{"formula": "near-interface hydrogen interstitial in HfO2/SiO2/strained Si0.75Ge0.25(001) (lattice-matched in plane to Si)", "case": "1.3 Å into amorphous SiO2 from interface 1, the upper Si0.75Ge0.25(001) face against SiO2, bonded to 1 Si at charge +1 and to 1 Si at charge -1", "xc": "HISS", "remark": "one site in one model; a metastable level in HSE06; its rebonding leaves an atom further out short of a bond; the same calculation in HSE06 missed its lab check", "transition level above valence band of Si0.75Ge0.25 (0/-1) [eV]": 0.01}
{"formula": "a Ge vacancy near the interface of SiO2 on Si0.75Ge0.25(110) strained to Si", "case": "6.5 Å into the Si0.75Ge0.25 from interface 2, at a site bonded to 1 Ge + 3 Si", "xc": "HISS", "remark": "one site in one model; includes a wider rearrangement of the stack; the same calculation in HSE06 missed its lab check", "transition level above valence band of Si0.75Ge0.25 (0/-1) [eV]": 0.70, "transition level above valence band of Si0.75Ge0.25 (-1/-2) [eV]": 1.12}